| Formula | Space group | Case | Functional | Migration barrier [eV] |
|---|---|---|---|---|
| Ba2Ti4O9F2 | C2/m | electron self-trapping | r2SCAN | 0.05 |